Calculated properties

[optB86b-vdW] Ga6P2As3Sb (No. 6), Pb_Ga center (next to 1 As and 3 P), 1 out of 12 (remark: doubtful: it includes the strain energy of another functional's geometry): substitution energy = 1.64 eV
[HSE06 hybrid DFT] La3Ag3In (No. 2), Pb_Ag center (next to 1 Ag, 1 In and 7 La), 1 out of 12: substitution energy = -1.03 eV
[r2SCAN meta-GGA] cubic BaSnO3 (No. 221), Mg_Sn center, 1 out of 8 (remark: doubtful): substitution energy = 1.79 eV
[DFT (PBEsol)] Hf2Ti3C4 (No. 12), O_C center (next to 1 Hf and 5 Ti), 1 out of 12: substitution energy = -3.96 eV
[r2SCAN meta-GGA] CeCoSi2 (No. 63), Ge_Si center (3-fold site), 1 out of 16: substitution energy = 0.09 eV
[rVV10] Ta2WMoSe8 (P-6m2), Sb substituting for Se (site 2 of 4), 1 in 32: substitution energy = 1.97 eV
[HSE06 hybrid DFT] FeGa3 (P42/mnm), In substituting for Ga (3-fold site), 1 in 24: substitution energy = 0.64 eV
[optPBE-vdW] In2Ga6As5Sb3 (P3m1), Ge substituting for As (site 3 of 5), 1 in 15 (remark: doubtful: it includes the strain energy of another functional's geometry): substitution energy = 0.71 eV
[SevenNet-0 (machine-learned potential)] Sc2FeIr5B2 (P4/mbm), Ga substituting for B, 1 in 8: substitution energy = 0.47 eV
[MS0] FrMnBr3 (No. 194), S_Br center, 1 out of 18 (remark: not the ground state; doubtful: it includes the strain energy of another functional's geometry): substitution energy = 1.62 eV
[DFT (PBEsol)] CV2 (P-3m1), Sb substituting for V, 1 in 18: substitution energy = 3.19 eV
[HSE06 hybrid DFT] MnSe (No. 119), Fe_Mn center, 1 out of 16 (remark: doubtful: it includes the strain energy of another functional's geometry): substitution energy = 0.81 eV
[DFT-LDA] ScZrN (No. 156), C_N center, 1 out of 9 (remark: doubtful: it includes the strain energy of another functional's geometry): substitution energy = 2.92 eV
[DFT (PBEsol)] Ca2RuIrSn4 (Amm2), Ag substituting for Ir, 1 in 4: substitution energy = 0.76 eV
[r2SCAN meta-GGA] Ti3NbN4 (No. 221), Fe_Ti center, 1 out of 12: substitution energy = 3.54 eV
[r²SCAN+SOC] BaLaCuO4 (No. 107), Zn_Cu center, 1 out of 5: substitution energy = -1.19 eV
[DFT-LDA] ordered Mg0.75Hg0.25Se (No. 31), Cd_Hg center, 1 out of 4 (remark: doubtful: it includes the strain energy of another functional's geometry): substitution energy = -0.65 eV
[HSE06 hybrid DFT] rutile GeO2 (No. 136), Br_O center, 1 out of 16: substitution energy = 7.53 eV
[DFT (PBEsol)] Sn2Ge9Si (No. 8), Pb_Sn center (next to 4 Ge), 1 out of 4 (remark: doubtful: it relaxed to a cell whose proportions differ from the given one's by over 8%): substitution energy = 0.68 eV
[SevenNet-0 (machine-learned potential)] RbH2OF (Pnma), Se substituting for F, 1 in 8: substitution energy = 4.59 eV
[PET-OMAD-S (machine-learned potential)] HfTa2AlC2 (No. 194), Ge_C center, 1 out of 16: substitution energy = 4.16 eV
[HSE06+D3(BJ)] Hf2ZrVS8 (P2/m), N substituting for S (next to 2 Hf and 1 V), 1 in 16 (remark: doubtful: it includes the strain energy of another functional's geometry): substitution energy = 1.58 eV
[r2SCAN meta-GGA] Na2ThF6 (No. 150), O_F center (3-fold site), 1 out of 18: substitution energy = 4.06 eV
[r²SCAN+rVV10] ZrTiNi2Ge4 (P4mm), Bi substituting for Ge (site 1 of 3), 1 in 16: substitution energy = 1.55 eV
[HSE06 hybrid DFT] wurtzite-stannite Cu2ZnSiSe4, Ge_Zn center, 1 out of 4: substitution energy = 2.00 eV
[HSE06 hybrid DFT] gamma TiAl, Fe_Al center, 1 out of 16 (remark: doubtful: a missing or small moment may come from starting with too little spin, or none): substitution energy = 2.08 eV
[PET-MAD-S 1.6 (machine-learned potential)] B2 PdAl (No. 221), Mg_Pd center, 1 out of 16: substitution energy = 1.89 eV
[r2SCAN meta-GGA] Na2SnF6 (No. 162), Mg_Na center, 1 out of 6: substitution energy = 0.50 eV
[optB88-vdW] fluorite-type PtSn2, Nb_Sn center, 1 out of 16 (remark: doubtful): substitution energy = -0.05 eV
[r2SCAN meta-GGA] Ca4Cu3Al (Pmm2), Pt substituting for Cu (site 1 of 3), 1 in 12: substitution energy = -2.07 eV
[PET-OMat-S (machine-learned potential)] In3S4 (No. 141), Ga_In center (6-fold site), 1 out of 12 (remark: doubtful): substitution energy = 0.15 eV
[r²SCAN+rVV10] ZrSnS2Te2 (No. 156), Fe_Sn center (next to 6 Te), 1 out of 8: substitution energy = 0.16 eV